First-principles data

PET-MAD-S 1.6 (machine-learned potential) gives LaAg₂Ga₂ [I4/mmm] a Hill-averaged shear modulus GH of 30.55 GPa, a modulus of elasticity (Hill average) of 81.55 GPa, a C11 of 120.6 GPa, a C12 of 60.98 GPa, a C13 of 69.93 GPa and a C33 of 98.51 GPa.

r2SCAN+D3(BJ) predicts that C₃₄H₂₈N₄ [C2/m] (6 GPa) has a softest optical mode frequency at q = 0 (negative if unstable) of -90.37 cm-1.